compound, symmetry, system, theory, remark, result
La4Ga2O, I4/mmm, (101) surface, DFT (r2SCAN), perhaps lowered by a distortion, specific surface energy 0.79 J/m²
HfAs2O7, C2, -, DFT (r2SCAN), -, heat of formation -2.06 eV per atom
ZnAl4As2Se4, C222, -, hybrid DFT (HSE06), -, computed E_g^dir 2.62 eV
Mg4SnAs4, #62, -, hybrid DFT (HSE06), -, computed E_g^dir 1.34 eV
Ca4ScGaAl2O10, #14, (100)-oriented surface, DFT (r2SCAN), -, specific surface energy 1.41 J/m²
Na7O3(OH), #160, -, DFT (r2SCAN), -, mass density 2.26 g/cc; energy relative to competing phases 42 meV/atom; cohesion energy 3.10 eV per atom
LiHgGaS3, #9, (310)-oriented surface, DFT (r2SCAN), -, specific surface energy 0.48 J/m²
LiRhAl2, #63, (001)-oriented surface, DFT (r2SCAN), -, vacuum work function 3.66 eV